Computed values

Rb3K5H8 (space group R-3m) was studied in DFT (r2SCAN), where its Rb 4p orbital occupancy per atom equals 6.0, its centre of gravity of the occupied Rb 4p states with respect to the top of the valence band equals -10.45 eV, its K 3p orbital occupancy per atom equals 6.0, its centre of gravity of the occupied K 3p states with respect to the top of the valence band equals -13.11 eV, its H 1s orbital occupancy per atom equals 1.6 and its centre of gravity of the occupied H 1s states with respect to the top of the valence band equals -0.46 eV.
Within DFT (r2SCAN), HfTiMn2 (space group P4/mmm) is found to have a Hf 5d orbital occupancy per atom of 3.2, an occupied Hf 5d band center relative to the Fermi level of -2.06 eV, a Ti 3d orbital occupancy per atom of 3.0, an occupied Ti 3d band center relative to the Fermi level of -1.59 eV, a Mn 3d orbital occupancy per atom of 5.7 and an occupied Mn 3d band center relative to the Fermi level of -2.37 eV.
BiCr3(BO3)4 (space group No. 155) was studied in r2SCAN+U, where its B 2p orbital occupancy per atom equals 1.0, its centre of gravity of the occupied B 2p states with respect to the top of the valence band equals -5.73 eV, its O 2p orbital occupancy per atom equals 5.0 and its centre of gravity of the occupied O 2p states with respect to the top of the valence band equals -4.11 eV.
Within r2SCAN+U, FeP2O7 (space group C2/m) is found to have a Fe 3d orbital occupancy per atom of 5.6, a centre of gravity of the occupied Fe 3d states with respect to the top of the valence band of -5.91 eV, a P 3p orbital occupancy per atom of 1.0, a centre of gravity of the occupied P 3p states with respect to the top of the valence band of -5.51 eV, an O 2p orbital occupancy per atom of 5.0 and a centre of gravity of the occupied O 2p states with respect to the top of the valence band of -3.14 eV.
C6H10N20O6 (space group No. 2) was studied in r2SCAN+rVV10, where its C 2p orbital occupancy per atom equals 2.0, its centre of gravity of the occupied C 2p states with respect to the top of the valence band equals -6.46 eV, its H 1s orbital occupancy per atom equals 0.5, its centre of gravity of the occupied H 1s states with respect to the top of the valence band equals -8.05 eV, its O 2p orbital occupancy per atom equals 4.4 and its centre of gravity of the occupied O 2p states with respect to the top of the valence band equals -3.93 eV.
La2NiCoO6 (space group No. 14) was studied in r2SCAN+U, where its Co 3d orbital occupancy per atom equals 6.9, its centre of gravity of the occupied Co 3d states with respect to the top of the valence band equals -3.95 eV, its O 2p orbital occupancy per atom equals 4.9 and its centre of gravity of the occupied O 2p states with respect to the top of the valence band equals -2.82 eV.
Within r2SCAN+rVV10, C2N3S3 (space group P21/c) is found to have a C 2p orbital occupancy per atom of 2.3, a centre of gravity of the occupied C 2p states with respect to the top of the valence band of -6.75 eV, a N 2p orbital occupancy per atom of 3.5, a centre of gravity of the occupied N 2p states with respect to the top of the valence band of -4.97 eV, a S 3p orbital occupancy per atom of 3.3 and a centre of gravity of the occupied S 3p states with respect to the top of the valence band of -5.12 eV.
Within r2SCAN+rVV10, CuAu-ordered InGaSb2 is found to have an In 5s orbital occupancy per atom of 1.1, a centre of gravity of the occupied In 5s states with respect to the top of the valence band of -6.07 eV, an In 5p orbital occupancy per atom of 1.9, a Ga 4s orbital occupancy per atom of 1.2, a centre of gravity of the occupied Ga 4s states with respect to the top of the valence band of -6.97 eV and a Ga 4p orbital occupancy per atom of 2.0.
α-Zr2N2S was studied in DFT (r2SCAN), where its Zr 4d orbital occupancy per atom equals 2.1, its centre of gravity of the occupied Zr 4d states with respect to the top of the valence band equals -3.73 eV, its N 2p orbital occupancy per atom equals 4.1, its centre of gravity of the occupied N 2p states with respect to the top of the valence band equals -3.21 eV, its S 3p orbital occupancy per atom equals 4.8 and its centre of gravity of the occupied S 3p states with respect to the top of the valence band equals -3.02 eV.
Within DFT (r2SCAN), Eu2(CN2)Cl2 (space group No. 12) is found to have a N 2p orbital occupancy per atom of 3.9, a centre of gravity of the occupied N 2p states with respect to the top of the valence band of -5.94 eV, a Cl 3p orbital occupancy per atom of 5.4 and a centre of gravity of the occupied Cl 3p states with respect to the top of the valence band of -5.82 eV.
Within DFT (r2SCAN), Ba3Sr3AuIn2 (space group No. 189) is found to have a Ba 5p orbital occupancy per atom of 6.0, an occupied Ba 5p band center relative to the Fermi level of -14.34 eV, an Au 5d orbital occupancy per atom of 9.9, an occupied Au 5d band center relative to the Fermi level of -4.44 eV, an In 5s orbital occupancy per atom of 1.7 and an occupied In 5s band center relative to the Fermi level of -4.88 eV.
1T-tin diselenide was studied in r2SCAN+rVV10, where its Sn 5s orbital occupancy per atom equals 1.3, its centre of gravity of the occupied Sn 5s states with respect to the top of the valence band equals -7.39 eV, its Sn 5p orbital occupancy per atom equals 2.1, its Se 4p orbital occupancy per atom equals 4.4 and its centre of gravity of the occupied Se 4p states with respect to the top of the valence band equals -1.97 eV.
Within r2SCAN+rVV10, LiScGeS3 (space group No. 11) is found to have a Sc 3d orbital occupancy per atom of 1.7, a Ge 4s orbital occupancy per atom of 1.7, a centre of gravity of the occupied Ge 4s states with respect to the top of the valence band of -7.03 eV, a Ge 4p orbital occupancy per atom of 2.0, a S 3p orbital occupancy per atom of 4.8 and a centre of gravity of the occupied S 3p states with respect to the top of the valence band of -3.01 eV.
Within DFT (r2SCAN), Ti2Mn2Ir2GaSi (space group P-4m2) is found to have a Ga 4s orbital occupancy per atom of 1.2, an occupied Ga 4s band center relative to the Fermi level of -8.19 eV, a Ga 4p orbital occupancy per atom of 2.6, an occupied Ga 4p band center relative to the Fermi level of -4.19 eV, a Si 3p orbital occupancy per atom of 3.0 and an occupied Si 3p band center relative to the Fermi level of -5.01 eV.
LaZnGa2 (space group No. 63) was studied in DFT (r2SCAN), where its La 5d orbital occupancy per atom equals 2.4, its occupied La 5d band center relative to the Fermi level equals -2.39 eV, its La 4f orbital occupancy per atom equals 0.2, its occupied La 4f band center relative to the Fermi level equals -1.57 eV, its Zn 3d orbital occupancy per atom equals 9.9 and its occupied Zn 3d band center relative to the Fermi level equals -7.56 eV.
Within DFT (r2SCAN), V6Sn2C (space group No. 189) is found to have a V 3d orbital occupancy per atom of 4.0, an occupied V 3d band center relative to the Fermi level of -1.95 eV, a Sn 5s orbital occupancy per atom of 1.4, an occupied Sn 5s band center relative to the Fermi level of -8.54 eV, a Sn 5p orbital occupancy per atom of 3.1 and an occupied Sn 5p band center relative to the Fermi level of -3.65 eV.